DFT results

r2SCAN+rVV10 gives BuOH adsorbed on amorphous HfO2 with 6.7 OH per nm² (coverage 0.84 per nm², intact) (remark: one small patch, and a learned potential made the glass) a deformation energy of the surface of 0.63 eV, an E_def(adsorbate) of 0.11 eV, an interaction energy of the deformed adsorbate and surface of -2.18 eV and an E_ads,nl (nonlocal dispersion part of the adsorption energy) of -0.54 eV.
ωB97X-D3(BJ) gives the gas-phase ligand exchange Mo(CH2CHCH2)Cp(CO)2 + Si2H6 → MoHCp(CO)2 + CH2CHCH2SiH2SiH3 an internuclear separation of the reacting Mo–C bond in the first reactant of 2.20 Å, a Mo–C Mayer bond order in the first reactant (reacting bond) of 1.98, a Mo partial charge in the first reactant (Hirshfeld scheme) of 0.38 e, a d(Si–H) of the reacting bond in the second reactant of 1.49 Å, a Mayer bond order (MBO) of the reactive Si–H bond in the second reactant of 0.95 and a partial atomic charge (Hirshfeld) on the reacting silicon of the second reactant of 0.2 e.